crystal & symmetry & case & method & remark & result \\
\hline
amorphous Ga-Zn oxide (Ga:Zn = 5:1) & - & O atom (of a hydroxyl; neighbours Ga at 1.99 Å (which has 5 O), Zn at 2.07 Å (5 O), Zn at 2.16 Å (3 O); H at 0.973 Å; 0.97 Å from the defect) at interstitial H (charge -1; as a hydroxyl; nearest metals Zn at 2.5 Å, Ga at 2.5 Å, Zn at 2.6 Å, Ga at 2.8 Å and Ga at 3.0 Å) & HSE06 on r2SCAN geometries & such values missed their lab check; a learned potential made the glass; metals trap two of the electrons & ¹⁷O quadrupolar coupling constant C_Q -6.28 MHz; asymmetry parameter η of the electric field gradient tensor 0.24 \\
Ta/Os(0001) (single adatom, B step, triangular microfacet) & - & - & r2SCAN+rVV10 & - & d$_{NN}$(Os) at the step foot 2.47 Å; Bader charge at the step's foot 1.10 e; magnitude of the Hirshfeld-partitioned spin moment at the step foot 0.00 μB \\
reaction TaCp2(NH)* + H* → TaCp(NH)* + CpH* on N-terminated ε-TaN(10-11) & - & - & optB88-vdW//rev-vdW-DF2 & this method puts whole depositions too far uphill & reaction energy with each species adsorbed separately -0.02 eV \\
Zr-N scission by HF at an oxidized Zr nitride surface (aqueous, cluster model ZrF$_{3}$-NH$_{2}$) & - & 3 additional explicit water molecules, 1 M etchant, pathway in which the metal first binds the incoming group & PBE0-D3(BJ)/SMD//B3LYP-D4 & this method missed its lab check; the metal has fewer neighbors than in many solids, so may react far more easily than its film; the metal may hold too few waters; ωB97M-V's barriers on metals are below measured ones & overall free-energy barrier ΔG‡ (25 °C, largest climb from the reactants or any earlier minimum) 45.9 kJ mol⁻¹; decadic logarithm of the Eyring–Polanyi rate per bond in s⁻¹ at 25 °C with etchant at 1 mol dm⁻³ 4.7 \\
Al$_{7}$BN$_{8}$ & Cm & Au$_{Al}$, ordered compound, not a random alloy, Wyckoff site 4b, 4 × N at d$_{avg}$ = 1.90 Å & r2SCAN with HSE06 band edges & a charge may not be stable; such peaks were too low in GaN & emission maximum assuming radiative hole capture by a center of charge -2 1.96 eV \\
amorphous In-Ga-O with In:Ga = 1:5 & - & Ga atom (bonded to 5 O; 3.30 Å from the defect) at an O vacancy holding one H (charge -1; as H on metal; the missing O was bonded to 3 Ga; nearest metals Ga at 1.8 Å, Ga at 1.8 Å, Ga at 2.0 Å, Ga at 3.3 Å and Ga at 3.6 Å) & r2SCAN & such values missed their lab check; a learned potential made the glass; metals trap two of the electrons, and in HSE06 such forms are almost never as stable as charge +1 & ⁷¹Ga quadrupole coupling C_Q (eQV_zz/h) 7.7 MHz; asymmetry parameter η of the electric field gradient tensor 0.64 \\
N(CH$_{3}$)$_{2}$* → CH$_{3}$NCH$_{2}$* + H* on N-precovered, Si-terminated NbSi$_{2}$(10$\bar{1}$2) (5.9 N/nm²) & - & periodic surface cell of 1.53 square nanometres & r2SCAN+rVV10//rev-vdW-DF2 & the same calculation in rev-vdW-DF2 missed its lab check on clean surfaces' barriers; the layer has a lower arrangement that the search missed; the surface itself rearranges; the barrier may be too low, as DFT didn't follow the whole path & change in transition-state energy from the clean surface, with both energies relative to the gas -0.10 eV \\
bare anatase TiO2(101) & - & surface Ti atom (bonded to 5 O, and to C of the adsorbate; 0.7 Å below the adsorbate-free surface's top heavy atom) beside intact adsorbed pyrrole, coverage 0.86 per nm² & r2SCAN+rVV10 & - & Ti-O bond length (min) 1.83 Å; largest bond length d(Ti–O) 2.07 Å; surface–adsorbate Ti–C bond length 2.74 Å \\
zinc-blende BN & - & B$_{i}$, net spin moment: 1 μB for charge 0, 0 μB for charge -1 & DD-r2SCAN + one-dimensional multiphonon theory with HSE06 coupling & such values missed their lab check badly, and real capture can be far faster & direct nonradiative multiphonon electron capture cross section at room temperature, initial charge state 0 4.3e-20 cm² \\
MgO & Fm-3m & Al on Mg's site next to Ti on Mg's site, charge 0, spin 3/2, about C2v symmetry, nucleus: O with 1 Al at 1.91 Å, 4 Mg at 2.02 to 2.33 Å and 1 Ti at 2.23 Å, 2.23 Å from the atom with the most spin, mean of 2 alike & DD-PBE0 on HSE06 geometries & - & isotropic ¹⁷O hyperfine constant A$_{iso}$ -2.85 MHz; ¹⁷O anisotropic HFCC A$_{aniso}$ (A∥ = A$_{iso}$ + 2A_aniso) 0.99 MHz; ¹⁷O quadrupole coupling constant -1.72 MHz; spin density integrated over the atom's Voronoi cell 0.067 electrons \\
gaseous CH2FCHF & - & name: 1,2-difluoroethyl radical & G0W0@ωB97X-D3(BJ)//ωB97X-D3(BJ) & not checked against measurements & binding energy of occupied level 7, counted from the highest, with levels of like energy grouped 16.9 eV; binding energy of occupied level 8, counted from the highest, with levels of like energy grouped 17.3 eV; binding energy of occupied level 9, counted from the highest, with levels of like energy grouped 17.9 eV; binding energy of occupied level 10, counted from the highest, with levels of like energy grouped 18.0 eV; binding energy of occupied level 11, counted from the highest, with levels of like energy grouped 18.7 eV; binding energy of occupied level 12, counted from the highest, with levels of like energy grouped 19.0 eV \\
shorted MIM structure with VN(001) plates and a (001)-oriented P4mm BaTiO$_{3}$ insulator & - & 16 cation planes, TiO$_{2}$ at the bottom and BaO at the top, NaCl-type VN electrodes coherently strained to the film, abrupt single-domain & PBEsol on r2SCAN+rVV10 geometries & not checked against measurements & ΔE (P$_{up}$ state minus P$_{down}$ state) 0.02 J m⁻² \\